Crystal & Symmetry & Case & Method & Remark & Result \\
\hline
hydroxylated anatase TiO$_{2}$(001) at a terminal OH coverage of 4.7 nm⁻² & - & surface Ti atom (bonded to 5 O, and to N of the adsorbate; 1.5 Å below the adsorbate-free surface's top heavy atom) beside the adsorbed product of the step O-H* + O-Ti(NMe2)3* → (O)2Ti(NMe2)2* + HNMe2 (earlier: Ti(NMe2)4 binds at O-H and loses NMe2 as HNMe2), coverage = 0.78/nm2 & r2SCAN on r2SCAN+rVV10 geometries & the real surface's full reconstruction is left out; the product may have lower forms; less sure, as electrons probably drifted into a level that the hole pulls down & Bader charge of Ti (with the core hole, counting its charge) 2.06 e \\
O/TiN(111) (1 ML in bulk-continuation N sites, 1/3 of the O present as OH) & - & surface Ti atom (bonded to 3 O, and to O and C of the adsorbate; 0.7 Å above the adsorbate-free surface's top heavy atom) beside intact adsorbed benzaldehyde, coverage = 1.08/nm2 & r2SCAN on r2SCAN+rVV10 geometries & an idealized termination; a bond of the surface opens & Bader charge of Ti (ground state) 2.04 e; Bader charge of Ti (with the core hole, counting its charge) 1.72 e \\
clean C54-TiSi$_{2}$(001) & - & surface Ti atom (bonded to 8 Si, and to Cl of the adsorbate; level with the adsorbate-free surface's top heavy atom) beside intact adsorbed HCl, coverage = 0.64/nm2 & r2SCAN on r2SCAN+rVV10 geometries & the thin slab distorts; the surface is metastable, as it has a lower form; at best metastable, as a reacted form is lower & Bader charge of Ti (ground state) 1.26 e; Bader charge of Ti (with the core hole, counting its charge) 0.86 e \\
bare tetragonal SrTiO3(001), SrO-ended & - & surface Ti atom (bonded to 6 O; 1.9 Å below the surface's top heavy atom; one of 8 alike) & r2SCAN on r2SCAN+rVV10 geometries & the real surface's full reconstruction is left out & Bader charge of Ti (ground state) 2.28 e; Bader charge of Ti (with the core hole, counting its charge) 2.06 e \\
amorphous HfO2 and amorphous SiO2 between TiN(001) electrodes with 1.7 more O per nm² & - & added Ti atom (bonded to 5 O at 1.92 to 2.14 Å and 1 N at 2.00 Å; 2.1 Å into the amorphous HfO2 from the electrode's outer plane) at Ti on Hf's site (2.1 Å into the amorphous HfO2 from the electrode's outer plane) in a stack & r2SCAN & one small model of the interface; includes a wider rearrangement of the stack & Bader charge of Ti (ground state) 2.14 e; gain of electrons on the atom with a core hole (in the bands within about 1 eV of the Fermi level) 1.39 \\
TiN(001)/HfO$_{2}$(010)/TiN(001) heterostructure with HfO$_{2}$ in the monoclinic phase & - & Ti atom (bonded to 5 N at 2.05 to 2.16 Å; 2.1 Å from the defect's centre; in the electrode's outer plane) at an O vacancy (2.0 Å into the monoclinic HfO2(010) from the electrode's outer plane) in a stack & r2SCAN & one small model of the interface; the stack has a lower, rebuilt form & Bader charge of Ti (ground state) 1.69 e \\
Ge & #227 & Ti_Ge at the (111) CTB, net charge 0 e & r2SCAN (VASP) & - & Bader charge of Ti (on the site nearest the fault plane) 1.3 e; shortest Ti-Ge distance (on the site nearest the fault plane) 2.510 Å; displacement of Ti off its site (on the site nearest the fault plane) 0.03 Å; Bader charge of Ti (far from the fault) 1.3 e; shortest Ti-Ge distance (far from the fault) 2.522 Å; displacement of Ti off its site (far from the fault) 0.00 Å \\
Al & #225 & substitutional Ti (Ti$_{Al}$), supercell with 108 lattice sites & r2SCAN & - & Bader charge of Ti 0.92 e; shortest Ti-Al distance 2.80 Å; displacement of Ti off the lattice site 0.00 Å; coordination number of Ti 12; relaxation volume 0.8 Å³; isotropic value of the elastic dipole tensor 0.5 eV \\
amorphous Ta$_{2}$O$_{5}$ film with TiN(001) top and bottom electrodes and 5.2 × 10¹⁴ cm⁻² of extra oxygen & - & Ti atom (bonded to 1 O at 1.80 Å and 5 N at 2.13 to 2.35 Å; in the electrode's outer plane) in a stack & r2SCAN & one small model of the interface & Bader charge of Ti (ground state) 2.08 e \\
CuAl$_{2}$ & #140 & vacancy-mediated Ti diffusion, occupying the Al lattice site, associated with a missing Al atom & r2SCAN & - & Bader charge of Ti (at the transition state) 1.18 e; magnetic moment of Ti (at the transition state) 0.83 μB; relaxation volume (at the transition state) -3.4 Å³; shortest Ti-Cu distance (at the transition state) 2.46 Å; shortest Ti-Al distance (at the transition state) 2.78 Å \\
ZrN & #225 & Ti hopping between interstitial positions & r2SCAN & - & Bader charge of Ti (in the lowest state) 1.34 e; magnetic moment of Ti (in the lowest state) 0.0 μB; relaxation volume (in the lowest state) 20.1 Å³; shortest Ti-N distance (in the lowest state) 1.98 Å; shortest Ti-Zr distance (in the lowest state) 2.40 Å \\
NiAl & #221 & Ti substituting for Al at the (112) antiphase boundary, displacement vector 1/2[11$\bar{1}$] & r2SCAN & - & Bader charge of Ti (on the site nearest the fault plane) 1.30 e; distance from Ti to its nearest atom (on the site nearest the fault plane) 2.446 Å; Bader charge of Ti (far from the fault) 1.41 e; distance from Ti to its nearest atom (far from the fault) 2.483 Å; relaxation volume (far from the fault) 3.5 Å³ \\
bare Rh(111) surface & - & Ti atom (bonded to 4 F, and to Rh of the surface) of intact adsorbed TiF4, coverage = 1.01/nm2 & r2SCAN on r2SCAN+rVV10 geometries & - & Bader charge of Ti (ground state) 2.14 e; Bader charge of Ti (with the core hole, counting its charge) 1.82 e; adsorbate's gain of Bader electrons with the core hole (which overstates the charge transfer) 1.13 \\
one Ti adatom on free-standing monolayer 1H-MoS$_{2}$ with a 21.8° pentagon-heptagon tilt boundary containing Mo-Mo bonds & - & where the atom settles on the sheet & r2SCAN+rVV10 & - & Bader charge of Ti 1.36 e; Hirshfeld moment of Ti 0.77 μB; net spin moment 0 μB; shortest Ti-S distance 2.30 Å; shortest Ti-Mo distance 2.58 Å \\
Ta$_{2}$N & #162 & vacancy-mediated Ti diffusion, occupying the Ta lattice site, associated with a missing Ta atom & r2SCAN & - & Bader charge of Ti (in the lowest state) 1.34 e; magnetic moment of Ti (in the lowest state) 0.0 μB; relaxation volume (in the lowest state) -5.7 Å³; shortest Ti-N distance (in the lowest state) 2.12 Å \\
Ti substituting for W in amorphous W$_{2}$N & - & mean value over the sites sampled & r2SCAN & a learned potential made the glass & Bader charge of Ti 1.29 e; Bader volume of Ti 9.8 Å³; magnetic moment of Ti 0.0 μB; distance from Ti to its nearest atom 2.35 Å \\
SiC & #186 & titanium substituting for silicon at a (0001) quadruple Shockley-type stacking fault, (4,4) in Zhdanov notation,, 4H, Zhdanov sequence towards the Si face, q = 0 & r2SCAN (VASP) & - & Bader charge of Ti (on the site nearest the fault plane) 1.8 e; shortest Ti-C distance (on the site nearest the fault plane) 1.999 Å; displacement of Ti off its site (on the site nearest the fault plane) 0.00 Å; Bader charge of Ti (far from the fault) 1.8 e; shortest Ti-C distance (far from the fault) 2.001 Å; displacement of Ti off its site (far from the fault) 0.05 Å \\
orthorhombic Hf$_{0.5}$Zr$_{0.5}$O$_{2}$ sandwiched between two TiN(111) electrodes & - & Ti atom (bonded to 3 N at 2.02 to 2.10 Å and 2 O at 2.12 to 2.27 Å; in the electrode's outer plane that the polarization points away from) in a stack & r2SCAN & one small model of the interface; the stack's own moments are left out & Bader charge of Ti (ground state) 1.51 e \\
Re & #194 & substitutional Ti (Ti$_{Re}$) & r2SCAN & - & Bader charge of Ti 1.41 e; magnetic moment of Ti 0.0 μB; relaxation volume 1.6 Å³; shortest Ti-Re distance 2.75 Å \\
Ti substituting for Ta in amorphous Ru$_{37}$Ta$_{37}$N$_{26}$ & - & mean value over the sites sampled & r2SCAN & a learned potential made the glass & Bader charge of Ti 1.64 e; Bader volume of Ti 9.3 Å³; magnetic moment of Ti 0.0 μB; distance from Ti to its nearest atom 2.02 Å \\
one Ti atom on substrate-free monolayer 1H-MoSe$_{2}$ with a Mo-centred vacancy including three of its first-shell Se atoms (cut from the top face) & - & adsorption site on approach from below & r2SCAN+rVV10 & - & Bader charge of Ti 1.38 e; Hirshfeld moment of Ti 0.00 μB; net spin moment 0 μB; shortest Ti-Se distance 2.47 Å; shortest Ti-Mo distance 2.77 Å \\
TiN(001)/ZrO$_{2}$(010)/TiN(001) heterostructure with ZrO$_{2}$ in the monoclinic phase & - & Ti atom (bonded to 5 N at 2.01 to 2.13 Å; in the electrode's outer plane) in a stack & r2SCAN & one small model of the interface; the stack has a lower, rebuilt form; the stack's own moments are left out & Bader charge of Ti (ground state) 1.77 e \\
one Ti atom on free-standing pristine monolayer GaS & - & where it lands & r2SCAN+rVV10 & - & Bader charge of Ti 0.98 e; Hirshfeld moment of Ti 2.50 μB; net spin moment 4 μB; shortest Ti-S distance 2.52 Å \\
Si(100)-(2×1) with the dangling bond of every dimer atom saturated by one H & - & Ti atom (in C6H18N3Ti; bonded to 3 N, and to Si of the surface) of the adsorbed product of the step Si-H* + Ti(NMe2)4 → Si-Ti(NMe2)3* + HNMe2, coverage = 0.85/nm2 & r2SCAN on r2SCAN+rVV10 geometries & the product may have lower forms & Bader charge of Ti (ground state) 1.87 e; Bader charge of Ti (with the core hole, counting its charge) 1.53 e; adsorbate's gain of Bader electrons with the core hole (which overstates the charge transfer) 0.48 \\
single Ti atom on S-deficient freestanding monolayer 1T-PtS$_{2}$, with a closest pair of S atoms removed from the top and bottom surfaces & - & where the atom settles on the sheet & r2SCAN+rVV10 & - & Bader charge of Ti 1.51 e; Hirshfeld moment of Ti 0.00 μB; net spin moment 0 μB; shortest Ti-Pt distance 2.36 Å \\
Ti_i in amorphous Ru$_{70}$Ta$_{30}$ & - & inserted into the largest voids, then relaxed, average over sites & r2SCAN & a learned potential made the glass & Bader charge of Ti (at the easiest hop's saddle) 1.28 e; Bader volume of Ti (at the easiest hop's saddle) 9.7 Å³; magnetic moment of Ti (at the easiest hop's saddle) 0.0 μB; distance from Ti to its nearest atom (at the easiest hop's saddle) 2.39 Å \\
β-Si$_{3}$N$_{4}$ (0001) facet functionalized with NH$_{2}$ at 6.0/nm² and NH at 6.0/nm² & - & Ti atom (bonded to 4 I, and to N of the surface) of intact adsorbed TiI4, coverage = 0.67/nm2 & r2SCAN on r2SCAN+rVV10 geometries & a bond of the surface opens & Bader charge of Ti (ground state) 1.80 e \\
amorphous SiO$_{2}$ film with TiN(001) top and bottom electrodes and 1.7 × 10¹⁴ cm⁻² of extra oxygen & - & Ti atom (bonded to 6 N at 2.10 to 2.14 Å; 4.2 Å into the electrode from the electrode's outer plane) in a stack & r2SCAN & one small model of the interface & Bader charge of Ti (ground state) 1.81 e \\
single titanium atom on free-standing graphene with a V2(555-777) defect & - & where the atom settles on the sheet & r2SCAN+rVV10 & - & Bader charge of Ti 1.33 e; Hirshfeld moment of Ti 1.57 μB; net spin moment 2 μB; shortest Ti-C distance 2.22 Å \\
bare Ir(111) surface & - & Ti atom (bonded to 4 N, and to Ir of the surface) of intact adsorbed Ti(NMe2)4, coverage = 0.98/nm2 & r2SCAN on r2SCAN+rVV10 geometries & - & Bader charge of Ti (ground state) 1.93 e; Bader charge of Ti (with the core hole, counting its charge) 1.59 e; adsorbate's gain of Bader electrons with the core hole (which overstates the charge transfer) 1.03 \\
InN & P63mc & Ti on In's site at the I2 stacking fault on (0001), charge +1 & r2SCAN & - & Bader charge of Ti (on the site nearest the fault plane) 2.04 e; distance from Ti to its nearest atom (on the site nearest the fault plane) 1.96 Å; Bader charge of Ti (far from the fault) 2.05 e; distance from Ti to its nearest atom (far from the fault) 1.948 Å \\
Cu & Fm-3m & cleavage through a sheet of Ti on Cu sites in the (111) plane, 4.52 Ti per nm² or 1 per 4 primitive cells of the plane, neutral cell, cut between atomic planes 2.06 Å apart, with Ti on the relaxed surface after cleaving & r2SCAN & - & Bader charge of Ti 1.23 e; shortest Ti-Cu distance 2.559 Å; height of Ti above the outermost host atom 0.40 Å; magnetic moment of Ti 0.74 μB \\